Compound & Space group & Method & Interband ε2 at 0.5 eV & Interband ε2 at 0.75 eV & Interband ε2 at 1 eV & Interband ε2 at 1.25 eV & Interband ε2 at 1.5 eV & Interband ε2 at 2 eV \\
\hline
cubic IrTi3 & Fm-3m, no. 225 & r2SCAN & 52 & 49 & 38 & 42 & 32 & 26 \\